Computed values

| Formula | Symmetry | System | Functional | Remark | Result |
|---|---|---|---|---|---|
| rhombohedral barium metatitanate | - | copper substituting for titanium | DFT (r2SCAN) | the spin is unsure; this charge state isn't settled | Cu local moment for q = -1 (PAW sphere) 0.92 Bohr magnetons; Cu local moment for q = -2 (PAW sphere) 0.67 Bohr magnetons |
| ZrSiO4 (zirconium(IV) silicate) | I41/amd | copper substituting for silicon | DFT (r2SCAN) | the spin is unsure | Cu local moment for q = -2 (PAW sphere) 0.67 Bohr magnetons |